Simulation summary

[MN15-L] Bi in No. 139: calculated band gap E_g = 0.0 eV; vs experimental value: Bi (phase not stated): band gap = 0.8 eV (monolayer, planar honeycomb bonded to SiC(0001), topologically nontrivial gap)
[MACE-MPA-0 (machine-learned potential)] Mn3Cr3Ge2 in R32: minimum optical phonon frequency ω_min at the Γ point (imaginary modes negative) = 127.5 cm-1
[GGA-PBEsol] IrSbTe in P213 (remark: doubtful: two programs disagree under PBEsol): conduction-band effective mass = 0.58 mₑ
[LDA] ordered ZnSe₀.₅S₀.₅ in No. 115: directionally averaged hole effective mass (harmonic mean) = 0.309 mₑ
[LDA] P2 Rb1 Tl1 Zn2 in No. 164: Voigt–Reuss–Hill shear modulus = 29.44 GPa, polycrystalline Young's modulus (Hill) = 73.75 GPa, C11 = 124.7 GPa, C12 = 45.30 GPa, C13 = 21.11 GPa
[r²SCAN] Eu1 In2 Ni2 in No. 12: longitudinal sound velocity v_l (polycrystalline) = 3.671 km s⁻¹, polycrystalline transverse sound velocity = 1.880 km s⁻¹, θ_D^el = 229.4 K
[HSE] Ca1 Si1 Zn1 in No. 194, -1.5% biaxial strain in the (0001) plane: calculated band gap E_g = 0.0 eV
[GGA-PBEsol] Ag3 Bi2 in No. 12: calculated band gap E_g = 0.0 eV